Computed values

Q: What does HISS give for a (110) surface slab of magnesium fluoride (MgF$_{2}$) (ca. 10 Å thick, outermost fluorine exchanged for bromine)?
A: The theoretical lowest direct bandgap is 2.954 eV.

Task: estimate the r²SCAN result for the LaIr$_{2}$B$_{2}$C(1 0 0) surface (I4/mmm, tetragonal) (7.7 Å thick film).
Answer: workfunction 4.08 eV

Task: estimate the HSE03 result for the (11-20) face of Zr-Au-Ga compound ZrAuGa (P6$_{3}$mc, hexagonal) (4.4 Å thick film) (remark: doubtful).
Answer: DOS within ~0.2 eV of E$_{F}$ 0.690 states/eV per atom

Task: estimate the GFN1-xTB (tight binding) result for a neutral germanium-on-silicon antisite (GeSi) (site 2 of 4) in Ge$_{5}$Si$_{7}$ (P-4m2, tetragonal) (48 atoms per supercell).
Answer: theoretical largest energy gap near the Fermi level 0.269 eV and theoretical ε(lowest unoccupied) − ε(highest occupied) 0.269 eV